Calculated properties

Crystal	System	Method	Remark	E$_{rem}$, lowest value among the sites found, any ligands sourced from the surface [eV]
initially bare Ru(10-10), after adsorbing 8.7 Br per nm²	removal of one surface atom as RuBr4(g), 0.92 nm² cell	r2SCAN+rVV10	not checked against measurements; an upper bound; its electronic state is in doubt; r2SCAN+rVV10's magnetism here may be an artefact	9.03
pristine rutile GeO$_{2}$(110) after substitution of 2 Br for each of 5.6 O/nm²	removal of one surface atom as GeBr4(g), periodic surface cell, 1.07 nm² in area	HSE06//r2SCAN+rVV10	not checked against measurements; a rebuilt layer, which a real surface needn't reach; an upper bound; sensitive to the slab's thickness	-0.13
Ge(110), with one H on each top Ge atom, after replacing 4.4 H per nm² by Br	removal of one surface atom as GeBr(g), 1.36 nm² cell	rev-vdW-DF2//r2SCAN+rVV10	not checked against measurements; an upper bound	3.61
initially bare hexagonal La2O3(0001), after replacing 3.3 O per nm² by 2 Cl each	removal of one surface atom as LaCl3(g), 1.20 nm² cell	r2SCAN+rVV10	not checked against measurements; a rebuilt layer, which a real surface needn't reach; an upper bound	6.85
clean TiO$_{2}$-terminated tetragonal SrTiO$_{3}$(001) surface after substitution of 2.5 O nm⁻² by 2 F each	removal of one surface atom as TiF4(g), periodic surface cell, 1.21 nm² in area	rev-vdW-DF2//r2SCAN+rVV10	not checked against measurements; an upper bound	5.06
bare InP(110) following bromine adsorption, 1.4 × 10¹⁴ cm⁻² Br added	removal of one surface atom as InBr(g), periodic surface cell, 1.47 nm² in area	r2SCAN+rVV10	not checked against measurements; an upper bound	2.82
β-Si3N4(10-10) with 4.5 NH2 and 4.5 NH per nm², after adsorbing 0.8 HF per nm²	removal of one surface atom as NH3(g), 1.32 nm² cell	RPBE//r2SCAN+rVV10	not checked against measurements; an upper bound	0.11
Si(111)(2×2) + 7.8 Br/nm², adsorbed on the bare adatom–rest-atom surface	removal of one surface atom as SiBr(g), periodic surface cell, 1.53 nm² in area	rev-vdW-DF2//r2SCAN+rVV10	not checked against measurements; a rebuilt layer, which a real surface needn't reach; an upper bound	4.22
Si$_{0.5}$Ge$_{0.5}$(100) p(2×2) buckled-dimer surface with 4.9 H atoms nm⁻² adsorbed on the initially clean surface	removal of one surface atom as SiH(g), periodic surface cell, 1.23 nm² in area	RPBE//r2SCAN+rVV10	not checked against measurements; an upper bound; one random arrangement of the alloy	5.21
AlN(10$\bar{1}$0) with OH singly capping each uppermost Al and H singly capping each uppermost N, 6.5 OH per nm² of which are substituted by Br	removal of one surface atom as AlBr3(g), periodic surface cell, 0.93 nm² in area	r2SCAN+rVV10	not checked against measurements; an upper bound; the starting surface has a lower form	4.63
hydroxyl-terminated monoclinic ZrO$_{2}$($\bar{1}$11) with 4.5 bridging OH/nm², loaded with 0.8 HCl/nm²	removal of one surface atom as H2O(g), periodic surface cell, 1.33 nm² in area	r2SCAN+rVV10	not checked against measurements; a rebuilt layer, which a real surface needn't reach; an upper bound	1.32
clean Ir(111) surface after uptake of 11.8 O atoms/nm²	removal of one surface atom as IrO3(g), periodic surface cell, 0.76 nm² in area	r2SCAN+rVV10	not checked against measurements; a rebuilt layer, which a real surface needn't reach; an upper bound	4.18